DFT results

We ran MACE-MPA-0 (machine-learned potential) on the (11-20) face of PtIrBa6 in R-3 (11.4 Å film) and found that its surface energy per unit area is 0.31 J m-2.

We ran HISS on the (100) face of Cu4Pt3 in I4/mmm (6.8 Å film) (remark: doubtful: it includes the strain energy of another functional's geometry) and found that its surface energy per unit area is 1.71 J m-2.

When the (110) face of Sn2Pb3SeTe4 in I4/mmm (6.3 Å film) is calculated with hybrid DFT (HSE06), the surface energy per unit area is 0.10 J m-2.

We ran DFT-PBEsol on the (100) face of InZnNO in Pca2_1 (5.9 Å film) and found that its surface energy per unit area is 1.04 J m-2.

When the (11-20) face of VTi2C in P6_3/mmc (7.3 Å film) is calculated with r2SCAN+rVV10, the surface energy per unit area is 2.43 J m-2.

When the (100) surface of Ru2CuAl3 in P4/nmm (10.6 Å film) is calculated with SevenNet-l3i5 (machine-learned potential), the surface energy per unit area is 1.84 J m-2.

We ran DFT-PBEsol on the (001) surface of ScMnGe in P4/nmm (13.4 Å film) and found that its surface energy per unit area is 1.03 J m-2.

When the (101) surface of α-cristobalite SiO2 in P41212 (12.3 Å film) is calculated with WC (remark: doubtful: it includes the strain energy of another functional's geometry), the surface energy per unit area is 0.69 J m-2. As measured, SiO2 (amorphous) has a mean surface energy of 0.26 J/m² (296 K, total surface energy, anhydrous, heat of solution).

We ran DFT-PBEsol on the (100) face of FeCuSb in P4/nmm (5.8 Å film) and found that its surface energy per unit area is 1.33 J m-2.

When the (010) face of Sr2ZnNBi in P2_1/m (6.3 Å film) is calculated with DFT (r2SCAN), the surface energy per unit area is 0.79 J m-2.

We ran DFT (LDA) on the (110) surface of MgGa5 in C2/m (11.0 Å film) (remark: doubtful: it includes the strain energy of another functional's geometry) and found that its surface energy per unit area is 0.67 J m-2.

We ran SevenNet-0 (machine-learned potential) on the (11-20) face of KAsSeO6 in P312 (4.8 Å film) and found that its surface energy per unit area is 0.30 J m-2.

When the (11-20) surface of Hf3C2 in R-3m (8.2 Å film) is calculated with DFT (r2SCAN), the surface energy per unit area is 2.96 J m-2.

We ran r2SCAN+D4 on the (10-11) surface of Au4Zn in R-3m (10.0 Å film) and found that its surface energy per unit area is 1.13 J m-2.

We ran vdW-DF3-opt2 on the (11-20) face of rhombohedral CuScO2 (6.4 Å film) (remark: doubtful: it includes the strain energy of another functional's geometry) and found that its surface energy per unit area is 1.19 J m-2.

When the (100) face of IrZrSi in Pnma (6.5 Å film) is calculated with vdW-DF2 (remark: doubtful: it includes the strain energy of another functional's geometry), the surface energy per unit area is 2.29 J m-2.

When the (11-20) surface of In2AlNAs2 in P3m1 (7.9 Å film) is calculated with DFT-PBEsol, the surface energy per unit area is 0.50 J m-2.

We ran r2SCAN+SOC on the (100) face of Mo10Ta in C2/m (11.2 Å film) and found that its surface energy per unit area is 3.48 J m-2.

When the (010) face of Mo4Nb in Fmmm (9.0 Å film) is calculated with DFT (LDA) (remark: doubtful: it includes the strain energy of another functional's geometry), the surface energy per unit area is 3.18 J m-2.

We ran hybrid DFT (HSE06) on the (110) face of CoY3Te in P2_1/m (13.8 Å film) (remark: doubtful: it includes the strain energy of another functional's geometry) and found that its surface energy per unit area is 1.10 J m-2.

When the (010) face of VMgO3 in Cmcm (15.2 Å film) is calculated with r2SCAN+rVV10, the surface energy per unit area is 0.98 J m-2.

When the (100) face of VTa2Si2 in P4/mbm (9.7 Å film) is calculated with DFT-PBEsol, the surface energy per unit area is 2.86 J m-2.

We ran DFT (r2SCAN) on the (110) surface of MgTiZn2 in Fm-3m (8.9 Å film) and found that its surface energy per unit area is 1.36 J m-2.

When the (100) face of NiPtW in I4mm (5.4 Å film) is calculated with DFT-PBEsol, the surface energy per unit area is 2.81 J m-2.